With r2SCAN, we obtain for Ni at the Σ3 (110) twist grain boundary in bcc Mo (substituting for Mo, 1.19 solute atoms per nm²) a min. Ni-Mo interatomic distance, d_min of 2.64 angstrom, a net atomic charge of the Ni solute from Bader analysis of -0.51 e and a normal expansion relative to the clean grain boundary of -0.04 angstrom.